Calculated properties

Task: estimate the HSE06 at r2SCAN's lattice result for Sc on Hf's site next to interstitial H in HfO2 in Pca21 (charge 0, C1 symmetry).
Answer: H-O bond distance at the defect site 0.967 Å and H···O distance from the defect H atom to the nearest acceptor it points toward 2.048 Å